- trigonal strontium lanthanum platinum phosphide SrLaPt2P2 [P-3m1], biaxial ε_∥ = -2%, (0001) plane: HSEsol density of states N(E) averaged over approximately E_F ± 0.2 eV 0.186 states/eV per atom